{"formula": "tetragonal Co5TaSc2B2", "sg": "P4/mbm", "xc": "r²SCAN", "cell volume per atom [A^3/atom]": 11.7}
{"formula": "rhombohedral Al3ZnSc4", "sg": "R-3m", "xc": "r²SCAN", "average QTAIM atomic volume of Sc [Å3]": 12.6, "average QTAIM atomic volume of Zn [Å3]": 23.1, "average QTAIM atomic volume of Al [Å3]": 26.3}
{"formula": "triclinic CoCu6F12", "sg": "P-1", "xc": "r2SCAN+U", "cell volume per atom [A^3/atom]": 11.7}
{"formula": "CoTe2O5", "sg": "Pbcn", "xc": "HSE06", "calculated band gap E_g [eV]": 3.15}